Computed values

When the rhenium–iridium neutral-atom pair in isolation (lowest electronic state found, spin-unrestricted) is calculated with scalar-relativistic r2SCAN, the expectation value of the S² operator with the atoms 1 Å apart is 6.11, the expectation value of the S² operator with the atoms 1.1 Å apart is 6.01, the expectation value of the S² operator with the atoms 1.2 Å apart is 6.01, the expectation value of the S² operator with the atoms 1.3 Å apart is 2.01, the expectation value of the S² operator with the atoms 1.4 Å apart is 2.01 and the expectation value of the S² operator with the atoms 1.5 Å apart is 2.01.
When the gas-phase reaction BCl3 + Si(CH3)3(N(CH3)2) → BCl2N(CH3)2 + SiCl(CH3)3 is calculated with transition-state theory with Eckart tunneling on PBE0-D3(BJ)//ωB97X-D3(BJ) (remark: not checked against measurements; overstated, as the saddle lies below the reactants), the log₁₀ of the second-order rate constant (cm³ molecule⁻¹ s⁻¹) in the infinite-pressure limit at 100 °C is -17.1, the log₁₀ of the second-order rate constant (cm³ molecule⁻¹ s⁻¹) in the infinite-pressure limit at 200 °C is -17.0, the log₁₀ of the second-order rate constant (cm³ molecule⁻¹ s⁻¹) in the infinite-pressure limit at 300 °C is -16.9 and the log₁₀ of the second-order rate constant (cm³ molecule⁻¹ s⁻¹) in the infinite-pressure limit at 400 °C is -16.8.
We ran DFT-r2SCAN on palladium in an interstitial position (Pd_i) in rhombohedral BaTiO3 [R3m, No. 160] (remark: the spin is unsure; a lower state may be missing) and found that its unpaired-spin count for q = +4 is 2, its unpaired-spin count for q = +3 is 1, its unpaired-spin count for q = +2 is 0.0, its unpaired-spin count for q = +1 is 1, its unpaired-spin count for q = 0 is 0.0 and its Pd local moment for q = +4 (PAW sphere) is 0.37 Bohr magnetons.
When a Zn atom (with a share of the trapped electrons; neighbours O at 1.95, 2.08 and 2.39 Å; nearest metal Ga at 2.36 Å; 2.25 Å from the defect) at interstitial H (charge -1; as a hydroxyl; nearest metals Zn at 2.2 Å, Ga at 2.6 Å, Ga at 2.7 Å, Ga at 2.8 Å and Ga at 2.9 Å) in amorphous gallium-zinc oxide (5:1 Ga:Zn) is calculated with HSE06 on r2SCAN geometries (remark: such values missed their lab check; a learned potential made the glass; metals trap two of the electrons; includes a lasting rearrangement of the glass; the sign means little, as η is near 1), the ⁶⁷Zn NQCC (C_Q) is 34.6 MHz and the quadrupolar asymmetry parameter η_Q is 1.
When HCO on EtCp-precovered Ir(211) (1.6 EtCp/nm²) (1.82 nm² cell) is calculated with optB88-vdW//rev-vdW-DF2 (remark: the same calculation in rev-vdW-DF2 missed its lab check on clean surfaces; the clean surface's cell may differ in width), the change in E_ads with respect to the pristine surface (positive = less strongly bound) is -0.02 eV.
When S on C's site in C [Fd-3m] (net spin 0 μB at charge 0 and 1 μB at charge -1) is calculated with DFT-r2SCAN (remark: a lower electronic state was found; one charge would lose its carrier to a band; such barriers missed their lab check, and real ones can be far lower), the classical electron capture barrier at charge 0 from the configuration coordinate diagram is 0.09 eV and the nonradiative electron capture barrier in the Marcus approximation, charge state 0 before capture is 0.09 eV.
When a Zn atom (bonded to 4 O at 1.91 to 2.00 Å) in amorphous Ga-Zn oxide (Ga:Zn = 1:1) (defect-free, quenched sample 3) is calculated with LAK on r2SCAN geometries (remark: such values missed their lab check; a learned potential made the glass), the ⁶⁷Zn NQCC (C_Q) is -12.5 MHz.
When thermal ALD of RhAl on Al/Rh-terminated RhAl(110) from Rh(acac)3, then Al(CH3)2Cl, then H2 (doses: 10 Pa for 2 s then 100 Pa for 10 s then 100 Pa for 10 s, with 5 s purges, acac: acetylacetonate) is calculated with a mean-field microkinetic model on r2SCAN+rVV10//rev-vdW-DF2 (worse than guessing on published processes) (remark: this model missed its lab check; the model has no sink for the precursor's carbon, so any that stays limits growth; no growth of RhAl, with solid Al2O3 favoured; that may be false, as this functional puts deposition too far uphill; not yet steady), the net per-cycle Al growth at 300 °C is 0.036 atoms/nm².
When the reaction Ti(N(CH3)2)3(Cp)* → Ti(cyclo[CCHCHCHCH])(N(CH3)2)3* + H* on Si-terminated C54-TiSi2(111) precovered with 2.8 (Cp) per nm² (1.82 nm² cell) is calculated with optB88-vdW//rev-vdW-DF2 (remark: the same calculation in rev-vdW-DF2 missed its lab check on clean surfaces' barriers), the forward activation barrier from the adsorbed reactant is 1.61 eV and the apparent activation energy relative to the gas-phase reactant is 0.66 eV.
When the band of the symmetric Ti-Cl stretch of Cl bonded to Rh and Ti (one mode per cell) at the reacting site before the step TiCl3* → TiCl2* + Cl* (earlier: TiCl4 dissociates at its bond to Cl) on clean Rh(111) (1.0 nm² cell) is calculated with DFT-PBEsol (remark: such values missed their lab check in r2SCAN+rVV10), the harmonic vibrational wavenumber ν̃ is 322 cm^-1.
When Hf0.25Zr0.75O2 (polar orthorhombic Pca2₁) doped with Sr on 6.25% of the cation sublattice and charge-balanced by vacancies on 3.12% of O sites (stress-free, one quasi-random Zr23Hf7Sr2O62 cell) is calculated with DFT (LDA) (remark: not checked against measurements), the one third of the trace of the optical dielectric tensor is 5.28.
When a Ga vacancy near the interface of SiO2 on the polar faces of GaN (6.0 Å into the GaN from interface 1, the Ga face, (0001), of GaN against SiO2, at a site bonded to 4 N) is calculated with DFT-HSE06 (remark: one site in one model; the defect moves or rebonds away from this site; this method missed its lab check), the U_eff = E(q+1) + E(q−1) − 2E(q) at q = +1 is -0.03 eV and the U_eff = E(q+1) + E(q−1) − 2E(q) at q = 0 is 0.37 eV.
We ran ωB97M-V/SMD//B3LYP-D4 with 12 explicit outer waters on [Ca(NO3)(OH)(H2O)4] in aqueous solution (octahedral, singlet, ligand bound by 1 O; ligand, in any protonation state: nitrate) (remark: a species may have a lower form) and found that its combined IAO charge of all outer-sphere H2O molecules is 0.06 e.
When Mn on Ga's site next to a vacancy of N in wurtzite GaN [P63mc] (charge +2, spin 3/2, about Cs symmetry, nucleus: Ga with 3 N at 1.89 to 1.90 Å, 3.48 Å from the atom with the most spin, mean of 2 alike) is calculated with DD-PBE0 on HSE06 geometries (remark: may be spin-contaminated), the nuclear quadrupole coupling constant (NQCC) of gallium-69 is 82.5 MHz and the spin density integrated over the atom's Voronoi cell is -0.143 electrons.
When a Cl atom (in Cl2Ti; bonded to Ti; accepting an H bond from N; one of 2 alike) of the adsorbed product of the step N-TiCl3* + H → N-TiCl2* + HCl (earlier: TiCl4 binds at N-H and loses Cl as HCl) on TiN(111), with a full layer of NH in the places of the next N (coverage 1.08 per nm²) is calculated with PBEsol ΔSCF on r2SCAN+rVV10 geometries (remark: its lab check passed, but had no case like this; an idealized termination; the product may have lower forms), the Cl 2p3/2 core-level binding energy relative to E_F (calibrated against one experimental peak) is 198.36 eV.
When Li_Ti in a-Ti47N33O20 (mean over sites) is calculated with DFT-r2SCAN (remark: not checked against measurements; a learned potential made the glass), the E_sub with μ_Li and μ_Ti set to the bulk elements is 1.08 eV.